According to r2SCAN+rVV10, an F atom (bonded to Ti of the surface; one of 3 alike) of reacted SF4 (split into S (on Si and Ti), 3 × F (on Ti) and F (on Si and Ti)) on bare TiSi2 (001) substrate (C54 phase) (coverage 0.64 per nm²) (remark: the thin slab distorts; the surface is metastable, as it has a lower form; other products may be lower) has a bond length between adsorbate F and surface Ti of 1.79 Å and a vertical position with respect to the top non-H surface atom prior to adsorption of 1.9 Å.